DFT results

With r2SCAN molecular dynamics, we obtain for the recoil ejection of H from the surface of amorphous Al2O3 bearing OH, in a rearranged configuration (H recoil perpendicular to and away from the surface, outermost site, 1 H–O surface bond, cell area 1.11 nm², 0 K) (remark: not checked against measurements; a weaker kick sends it skimming sideways, and might free it in the end; a learned potential made the glass; from the kinematics of one elastic head-on hit from behind, so not a sputtering threshold) a minimum He ion energy to give the threshold recoil of 10.4 eV, a minimum Ne ion energy to give the threshold recoil of 37.1 eV, a minimum Ar ion energy to give the threshold recoil of 69.9 eV, a minimum Kr ion energy to give the threshold recoil of 143 eV, a minimum Xe ion energy to give the threshold recoil of 222 eV and a minimum electron energy to give the threshold recoil of 3.08 keV.